Simulation summary

At the DFT (PBE) level, a neutral Si-on-Cr antisite in a sheet of CrSiTe3 (30-atom cell) (remark: doubtful: the moment doesn't fit the electron count, so bands are partly filled on this k-mesh) shows a net spin moment of the cell of 14.45 μB and a largest spin moment on one atom of 3.063 μB. At the HSEsol level, a bismuth atom occupying a selenium lattice site (site 1 of 3) in W3MoS5Se3 (Cm, No. 8) (1 of 6 replaced) (remark: doubtful) shows a net spin moment of the cell of 0.000 μB and a largest spin moment on one atom of 0.000 μB. According to rVV10, a neutral boron antisite on the phosphorus site in wurtzite boron monophosphide (P63mc, No. 186) (36-atom simulation cell) (remark: doubtful) has a net spin moment of the cell of 0.226 μB and a largest spin moment on one atom of 0.020 μB. According to DFT (PBEsol), Mg7Ge7C2N12 (P-1, No. 2) (middle dopant–dopant configuration) (remark: doubtful) has a net spin moment of the cell of 0.104 μB and a largest spin moment on one atom of 0.020 μB. At the DFT (PBE) level, an oxygen atom occupying a nitrogen lattice site in strontium nitride bromide (R-3m, No. 166) (1 of 7 replaced) (remark: doubtful) shows a net spin moment of the cell of 0.107 μB and a largest spin moment on one atom of 0.003 μB. At the DFT (PBE) level, V substituting for Ti in TiSnO4 (Cmmm) (1 in 4) shows a net spin moment of the cell of 1 μB and a largest spin moment on one atom of 0.763 μB. At the DFT (PBE) level, N substituting for S (next to 3 Cr) in WCrS2Se2 (P3m1) (1 in 8) (remark: doubtful) shows a net spin moment of the cell of 1 μB and a largest spin moment on one atom of 0.929 μB. At the DFT (r2SCAN) level, neutral lithium at an interstitial site in zinc chromite (I41/amd, No. 141) (28-atom simulation cell) (remark: doubtful) shows a net spin moment of the cell of 0.150 μB and a largest spin moment on one atom of 2.570 μB. At the DFT (PBEsol) level, a bromine atom occupying a sulfur lattice site (site 2 of 3) in wurtzite-stannite copper cadmium germanium sulfide (12.5% Br substitution) (remark: doubtful: the moment doesn't fit the electron count, so bands are partly filled on this k-mesh) shows a net spin moment of the cell of 0.534 μB and a largest spin moment on one atom of 0.074 μB. According to DFT (PBEsol), a chlorine atom occupying an oxygen lattice site (site 2 of 6) in titanium orthosilicate (P2, No. 3) (1 of 24 replaced) has a net spin moment of the cell of 1 μB and a largest spin moment on one atom of 0.257 μB. At the DFT (r2SCAN) level, a nitrogen atom occupying an oxygen lattice site (site 6 of 6) in TaNbO5 (P2/m, No. 10) (10% N substitution) shows a net spin moment of the cell of 1 μB and a largest spin moment on one atom of 0.285 μB. At the WC level, Al substituting for Ge (next to 2 Se and 1 Te) in a sheet of Ge4Se3Te (1 in 16) (remark: doubtful) shows a net spin moment of the cell of 0.499 μB and a largest spin moment on one atom of 0.155 μB. At the DFT (PBE) level, the neutral silicon vacancy in hafnium(IV) silicate (Cmmm, No. 65) (24-atom simulation cell) shows a net spin moment of the cell of 3.979 μB and a largest spin moment on one atom of 0.515 μB. According to AM05, B substituting for C (site 5 of 5) in Hf2Si3C5 (P3m1) (1 in 15) has a net spin moment of the cell of 0.912 μB and a largest spin moment on one atom of 0.130 μB. At the DFT-LDA level, the neutral nitrogen vacancy in aluminium nitride (36-atom simulation cell) (remark: doubtful: the moment doesn't fit the electron count, so bands are partly filled on this k-mesh) shows a net spin moment of the cell of 0.554 μB and a largest spin moment on one atom of 0.019 μB. At the DFT (PBE) level, a lead atom occupying a bismuth lattice site in R-phase bismuth iron oxide (1 of 6 replaced) shows a net spin moment of the cell of 1 μB and a largest spin moment on one atom of 3.875 μB. According to WC, a neutral Zn vacancy in LaZnPO (P4/nmm) (under -2.4% of biaxial strain in the (001) plane (on the ordered crystal's own axes), 32-atom cell) has a net spin moment of the cell of 0.000 μB and a largest spin moment on one atom of 0.000 μB. According to AM05+U, a silver atom occupying a cadmium lattice site in alpha-anhydrous cadmium sulfate (Pmn21, No. 31) (1 of 4 replaced) (remark: doubtful) has a net spin moment of the cell of 0.333 μB and a largest spin moment on one atom of 0.142 μB. At the RPBE level, a phosphorus atom occupying a sulfur lattice site (site 1 of 3) in Cd5BeS3Se3 (P3m1, No. 156) (1 of 12 replaced) (remark: doubtful: the moment doesn't fit the electron count, so bands are partly filled on this k-mesh) shows a net spin moment of the cell of 0.556 μB and a largest spin moment on one atom of 0.123 μB. At the PBE+D3 level, a zinc atom occupying a boron lattice site in cubic boron nitride (12.5% Zn substitution) (remark: doubtful) shows a net spin moment of the cell of 0.488 μB and a largest spin moment on one atom of 0.087 μB. According to DFT-LDA, N substituting for O (site 1 of 3) in InAlO3 (R3m) (16.7% N) has a net spin moment of the cell of 1 μB and a largest spin moment on one atom of 0.737 μB. At the DFT (PBE) level, a neutral Ge vacancy (site 1 of 3) in Ge3Si3N8 (Pm) (28-atom cell) shows a net spin moment of the cell of 4 μB and a largest spin moment on one atom of 0.941 μB. At the hybrid DFT (HSE06) level, an antimony atom occupying a silicon lattice site (site 1 of 2) in ScSi2TaO8 (I-4m2, No. 119) (1 of 6 replaced) (remark: doubtful) shows a net spin moment of the cell of 0.500 μB and a largest spin moment on one atom of 0.118 μB. According to DFT (PBEsol), the neutral chlorine vacancy in Tl3ClBr2 (P-6m2, No. 187) ((0001) biaxial strain ε = -2.4% (indexed on the ordered crystal's axes), 24 atoms per cell) (remark: doubtful: the moment doesn't fit the electron count, so bands are partly filled on this k-mesh) has a net spin moment of the cell of 0.778 μB and a largest spin moment on one atom of 0.096 μB. At the PBEsol+D3(BJ) level, a chlorine atom occupying a sulfur lattice site in Ga4TeSe2S (R3m, No. 160) (1 of 4 replaced) (remark: doubtful: the moment doesn't fit the electron count, so bands are partly filled on this k-mesh) shows a net spin moment of the cell of 0.693 μB and a largest spin moment on one atom of 0.051 μB. According to DFT (PBE), a lead atom occupying a gallium lattice site (site 2 of 3) in Ga3AlS6 (R3, No. 146) (1 of 9 replaced) (remark: doubtful) has a net spin moment of the cell of 0.140 μB and a largest spin moment on one atom of 0.022 μB. According to WC, Au substituting for Hg in HgZnS2 (P63mc) (1 in 8) (remark: doubtful: the moment doesn't fit the electron count, so bands are partly filled on this k-mesh) has a net spin moment of the cell of 0.555 μB and a largest spin moment on one atom of 0.134 μB. At the DFT (PBEsol) level, a neutral Hf vacancy in anatase HfO2 (I41/amd) (30-atom cell) shows a net spin moment of the cell of 4 μB and a largest spin moment on one atom of 0.516 μB. At the hybrid DFT (HSE06) level, a thallium atom occupying a cadmium lattice site in cadmium aluminum oxide (I41/amd, No. 141) (1 of 4 replaced) (remark: doubtful) shows a net spin moment of the cell of 0.500 μB and a largest spin moment on one atom of 0.159 μB. At the DFT (r2SCAN) level, a neutral tungsten antisite on the barium site in Ba2SrWO6 (R-3, No. 148) (30-atom simulation cell) shows a net spin moment of the cell of 2 μB and a largest spin moment on one atom of 1.479 μB. At the DFT (PBE) level, a gallium atom occupying a tin lattice site in Sn2PtSe6 (P-3m1, No. 164) (1 of 8 replaced) (remark: doubtful) shows a net spin moment of the cell of 0.000 μB and a largest spin moment on one atom of 0.000 μB. According to DFT-LDA, a silicon atom occupying a phosphorus lattice site (site 2 of 2) in Lu4P2S3 (P-6m2, No. 187) (1 of 6 replaced) (remark: doubtful) has a net spin moment of the cell of 0.406 μB and a largest spin moment on one atom of 0.055 μB.